Simulation summary

Formula, Space group, System, Method, Remark, Result
hexagonal vanadium diboride, -, -, HSE, -, mean density of states in a window of roughly ±0.4 eV centred on E_F 0.286 states/eV per atom
Cd2S3Sn2Te, P4mm, -, r²SCAN, -, mean density of states in a window of roughly ±0.4 eV centred on E_F 0.122 states/eV per atom
Ni11SiY, C2/m, "neutral Si antisite on the Ni site (next to 8 Ni and 2 Si), 26 atoms/cell", r²SCAN, -, mean density of states in a window of roughly ±0.4 eV centred on E_F 1.001 states/eV per atom; spin polarisation of the electronic states near the Fermi level -48.41 %; total magnetization of the cell 7.328 μ_B; largest local spin magnetic moment μ_spin 0.637 μ_B
CrGaMg14, P-6m2, "neutral Mg vacancy (next to 2 Ga and 10 Mg), 32 atoms/cell", HSE, -, mean density of states in a window of roughly ±0.4 eV centred on E_F 0.338 states/eV per atom; spin polarisation of the electronic states near the Fermi level -5.85 %; largest local spin magnetic moment μ_spin 4.343 μ_B
Al3Cu3Ti2, Pmmm, "Hg on the Al site (site 2 of 3), 1/12 substitution", HSE, -, mean density of states in a window of roughly ±0.4 eV centred on E_F 0.562 states/eV per atom
MgSc2In, P4/mmm, -, HISS, -, mean density of states in a window of roughly ±0.4 eV centred on E_F 0.500 states/eV per atom
CCrNNb, P4/mmm, -, DFT-LDA, -, mean density of states in a window of roughly ±0.4 eV centred on E_F 0.438 states/eV per atom; largest local spin magnetic moment μ_spin 2.245 μ_B
B2 RuAl, Pm-3m, -, r²SCAN, -, mean density of states in a window of roughly ±0.4 eV centred on E_F 0.730 states/eV per atom
Ga2Al3N4P, R3m, "neutral N vacancy (site 2 of 4), 30-atom cell", r²SCAN, -, mean density of states in a window of roughly ±0.4 eV centred on E_F 0.130 states/eV per atom
4H-niobium(IV) selenide, P-6m2, "Zn on the Nb site (site 1 of 3), with 6.25% zinc", optB88-vdW, "doubtful: the cells may differ in a second way, such as a distortion that only some of them made, so their differences needn't come from the stated change", mean density of states in a window of roughly ±0.4 eV centred on E_F 0.685 states/eV per atom
HfTiV2Ge2, Cmcm, -, r²SCAN, -, mean density of states in a window of roughly ±0.4 eV centred on E_F 0.563 states/eV per atom
Ge4Ni3Rh, Pm, "neutral Ge vacancy (site 1 of 4), 32 atoms/cell", rev-vdW-DF2, -, mean density of states in a window of roughly ±0.4 eV centred on E_F 0.414 states/eV per atom